SevenNet-0 (machine-learned potential) predicts that Ag₂Br₃ (silver bromide) (R3̄c, #167) has a formation enthalpy of -0.40 eV/atom.
GGA-PBEsol predicts that InGaZnO₄ (IGZO) (Imma, #74) (form 1 of Imma as input structure) has a formation enthalpy of -1.71 eV/atom.